DFT results

Calculations on the band of the Si-O stretch of OH bonded to Si (mixed with the motion of the slab's own bonds; one mode per cell) at the reacting site after the step O-HfCl3* + H2 → O-HfHCl2* + HCl (earlier: HfCl4 binds at O-H and loses Cl as HCl) on α-cristobalite SiO2(101) surface with 4.9 single silanol groups per nm² (1.6 nm² per periodic cell) with rev-vdW-DF2 (remark: the product may have lower forms) yield an average length of the stretching bonds of 1.648 Å.

With r²SCAN+rVV10, we obtain for the band of the antisymmetric Ru-N stretch of N bonded to C and three Ru (2 modes per cell) at the reacting site after the step NMe2* → NMe* + CH3* (earlier: NMe2 is adsorbed alone) on clean Ru(0001) (1.0 nm² per periodic cell) (remark: the product may have lower forms) an average length of the stretching bonds of 2.011 Å, a Cartesian force constant of the bonded pair projected onto the bond axis of 9.7 eV/Å² and a contrib. of named motion to band of 78 %.

With GGA-PBEsol, we obtain for the band of the C-C stretch of CH bonded to two C and W (mixed with the bend of CH bonded to two C and three W; the lower in wavenumber of 2 such; 2 modes per cell) at the reacting site after the step RuCp2 → Ru(C5H5)* + C5H5* on clean W(110) (1.1 nm² per periodic cell) (remark: the product may have lower forms) an average length of the stretching bonds of 1.479 Å.

With GGA-PBEsol, we obtain for the band of the Si-H stretch of SiH bonded to three Si (the higher in wavenumber of 2 such; 2 modes per cell) at the reacting site after the step Si-H* + Mo(NtBu)2(NMe2)2 → Si-Mo(NtBu)2(NMe2)* + HNMe2 on hydrogen-terminated silicon (100)-(2×1) with one hydrogen atom at each end of every dimer (1.2 nm² per periodic cell) (remark: the product may have lower forms) an average length of the stretching bonds of 1.504 Å.

Calculations on the band of the free N-H stretch of hydrogen-bonded NH2 bonded to Si (one mode per cell) at the reacting site after the step N-HfCl2(NH2)* + NH3 → N-HfCl(NH2)2* + HCl (earlier: HfCl4 binds at N-H and loses Cl as HCl, then NH3 replaces the grafted group's Cl with NH2, releasing HCl) on β-Si3N4(0001) covered with NH2 (6.0 nm⁻²) and NH (6.0 nm⁻²) (1.5 nm² per periodic cell) with rev-vdW-DF2 (remark: the product may have lower forms) yield an average length of the stretching bonds of 1.022 Å.

Calculations on the band of the antisymmetric N-C stretch of CH3 bonded to N (one mode per cell) at the reacting site after the step SiMe3(NMe2) → SiMe3* + NMe2* on bare MgO(100) (1.4 nm² per periodic cell) with r²SCAN+rVV10 (remark: the product may have lower forms) yield an average length of the stretching bonds of 1.437 Å and a Cartesian force constant of the bonded pair projected onto the bond axis of 19.8 eV/Å².

With GGA-PBEsol, we obtain for the band of the antisymmetric C-H stretch of CH3 bonded to Ga (4 modes per cell) at the reacting site after the step GaMe3 → GaMe2* + Me* on clean Ir(111) (1.0 nm² per periodic cell) (remark: the product may have lower forms) an average length of the stretching bonds of 1.102 Å.

Calculations on the band of the symmetric N-C stretch of CH2 bonded to C and N (mixed with the N-Si stretch of SiH2 bonded to N and O; rock of CH3 bonded to C; the lower in wavenumber of 2 such; one mode per cell) at the reacting site before the step O-H* + O-SiH2(NEt2)* → (O)2SiH2* + HNEt2 (earlier: SiH2(NEt2)2 binds at O-H and loses NEt2 as HNEt2) on OH-terminated amorphous InGaZnO4 (6.9 OH nm⁻²) (1.2 nm² per periodic cell) with rev-vdW-DF2 (remark: one small patch, and a learned potential made the glass) yield an average length of the stretching bonds of 1.478 Å.